Calculated properties

KSc(CO3)2 in R-3 | r²SCAN | minimum C–O interatomic distance: 1.28 angstrom | minimum Sc–O interatomic distance: 2.09 angstrom | minimum K–O interatomic distance: 2.77 angstrom
Li4Zn2GeSi in P-6m2, No. 187 | r²SCAN | minimum Zn–Ge interatomic distance: 2.44 angstrom | minimum Zn–Si interatomic distance: 2.44 angstrom | nearest-neighbour Li–Li distance: 2.72 angstrom | minimum Li–Si interatomic distance: 2.74 angstrom
Ni3Cu3Zn in P6_3/m, No. 176 | r²SCAN | nearest-neighbour Ni–Ni distance: 2.45 angstrom | minimum Ni–Cu interatomic distance: 2.47 angstrom | minimum Cu–Zn interatomic distance: 2.50 angstrom
BaTiO3 in C2/c, No. 15 | r²SCAN | minimum Ti–O interatomic distance: 1.80 angstrom | minimum Ba–O interatomic distance: 2.58 angstrom
Li4Ir2ZnGe in P-4m2, No. 115 | r²SCAN | minimum Ir–Ge interatomic distance: 2.52 angstrom | minimum Li–Ir interatomic distance: 2.52 angstrom | nearest-neighbour Li–Li distance: 2.55 angstrom | minimum Li–Zn interatomic distance: 2.55 angstrom
BaSrZn2 in P4/mmm, No. 123 | r²SCAN | minimum Ba–Zn interatomic distance: 3.45 angstrom | minimum Sr–Zn interatomic distance: 3.45 angstrom
Zr4RuN2 in Cmcm, No. 63 | r²SCAN | minimum Zr–N interatomic distance: 2.26 angstrom | minimum Zr–Ru interatomic distance: 2.61 angstrom
PdIrTe3 in Cmc2_1, No. 36 | r²SCAN | minimum Ir–Te interatomic distance: 2.65 angstrom | minimum Pd–Te interatomic distance: 2.69 angstrom
SrNpAs2 in R-3m | r²SCAN+rVV10 | minimum Np–As interatomic distance: 2.91 angstrom | minimum Sr–As interatomic distance: 3.16 angstrom
Lu2PoO2 in I4/mmm, No. 139 | r²SCAN | minimum Lu–O interatomic distance: 2.20 angstrom | minimum Lu–Po interatomic distance: 3.44 angstrom
PdCuAgAu in P4mm, No. 99 | r²SCAN | minimum Pd–Cu interatomic distance: 2.58 angstrom | minimum Cu–Au interatomic distance: 2.66 angstrom | minimum Pd–Ag interatomic distance: 2.82 angstrom
Ba2AgNpS5 in Cmc2_1, No. 36 | r²SCAN+rVV10 | minimum Ag–S interatomic distance: 2.45 angstrom | minimum Np–S interatomic distance: 2.52 angstrom | minimum Ba–S interatomic distance: 3.03 angstrom
Zr3PdAl3Ge2 in P-62m | r²SCAN | minimum Pd–Al interatomic distance: 2.56 angstrom | minimum Al–Ge interatomic distance: 2.64 angstrom | minimum Zr–Pd interatomic distance: 2.81 angstrom
Mg13Pt2 in P-1 | r²SCAN | minimum Mg–Pt interatomic distance: 2.60 angstrom
C16H10Br2F4N6O2 in P-1, No. 2 | r²SCAN+rVV10 | minimum H–N interatomic distance: 1.01 angstrom | minimum C–H interatomic distance: 1.08 angstrom | minimum C–O interatomic distance: 1.24 angstrom | minimum C–F interatomic distance: 1.33 angstrom | minimum C–N interatomic distance: 1.33 angstrom | nearest-neighbour C–C distance: 1.39 angstrom
AcPdRuO6 in P-31c, No. 163 | r²SCAN | minimum Ru–O interatomic distance: 1.95 angstrom | minimum Pd–O interatomic distance: 2.00 angstrom | minimum Ac–O interatomic distance: 2.51 angstrom
Lu3C2H in Immm, No. 71 | r²SCAN | minimum Lu–C interatomic distance: 2.37 angstrom | minimum Lu–H interatomic distance: 2.42 angstrom
LaIr2GeP in P4/nmm, No. 129 | r²SCAN | minimum Ir–P interatomic distance: 2.32 angstrom | minimum Ir–Ge interatomic distance: 2.52 angstrom | minimum La–Ir interatomic distance: 3.16 angstrom
Nb13In3 in Amm2, No. 38 | r²SCAN | nearest-neighbour Nb–Nb distance: 2.77 angstrom | minimum Nb–In interatomic distance: 2.89 angstrom
La4Ni13C4 in Cmmm | r²SCAN | nearest-neighbour C–C distance: 1.36 angstrom | minimum Ni–C interatomic distance: 1.88 angstrom | nearest-neighbour Ni–Ni distance: 2.44 angstrom | minimum La–Ni interatomic distance: 2.65 angstrom
CsTlGeOSe2 in C2/m | r²SCAN+rVV10 | minimum Ge–O interatomic distance: 1.84 angstrom | minimum Ge–Se interatomic distance: 2.29 angstrom | minimum Tl–Se interatomic distance: 2.94 angstrom | minimum Cs–O interatomic distance: 3.18 angstrom
La3CeNd2N6 in C2/m, No. 12 | r²SCAN | minimum Ce–N interatomic distance: 2.48 angstrom | minimum Nd–N interatomic distance: 2.59 angstrom | minimum La–N interatomic distance: 2.60 angstrom
FrNbOBr4 in C2 | r²SCAN+rVV10 | minimum Nb–O interatomic distance: 1.75 angstrom | minimum Nb–Br interatomic distance: 2.53 angstrom | minimum Fr–Br interatomic distance: 3.60 angstrom
Cr5(PO4)4 in P-1, No. 2 | r²SCAN+U | minimum P–O interatomic distance: 1.50 angstrom | minimum Cr–O interatomic distance: 1.95 angstrom
CaPd3Bi in Imma, No. 74 | r²SCAN | minimum Pd–Bi interatomic distance: 2.71 angstrom | minimum Ca–Pd interatomic distance: 2.86 angstrom
Mg2Pd3Cu2 in C2/m, No. 12 | r²SCAN | nearest-neighbour Cu–Cu distance: 2.44 angstrom | minimum Pd–Cu interatomic distance: 2.60 angstrom | minimum Mg–Cu interatomic distance: 2.68 angstrom
TmNiGe in Pnma, No. 62 | r²SCAN | minimum Ni–Ge interatomic distance: 2.41 angstrom | minimum Tm–Ni interatomic distance: 2.86 angstrom
Y4NiTe in Pnma, No. 62 | r²SCAN | minimum Y–Ni interatomic distance: 2.81 angstrom | minimum Y–Te interatomic distance: 3.17 angstrom
MnScInTe3 in P21/m | r²SCAN+rVV10 | minimum Mn–Te interatomic distance: 2.68 angstrom | minimum Sc–Te interatomic distance: 2.88 angstrom | minimum In–Te interatomic distance: 3.28 angstrom
Ta3C in R-3m, No. 166 | r²SCAN | minimum Ta–C interatomic distance: 2.18 angstrom | nearest-neighbour Ta–Ta distance: 3.00 angstrom
Li2CoMnCl6 in R3 | r²SCAN+U | minimum Co–Cl interatomic distance: 2.43 angstrom | minimum Li–Cl interatomic distance: 2.47 angstrom | minimum Mn–Cl interatomic distance: 2.50 angstrom
FeSn3Te in Pm-3m | r²SCAN+rVV10 | minimum Fe–Sn interatomic distance: 2.48 angstrom | minimum Sn–Te interatomic distance: 3.50 angstrom